Calculated properties

Formula, Symmetry, Method, Mean distance from Bi to its 4 nearest neighbours [Å]
BiCaCdK2Sb, I212121, DFT-HSE06, 3.131
Bi3Ge2Mg2P, C2, DFT-r2SCAN, 2.822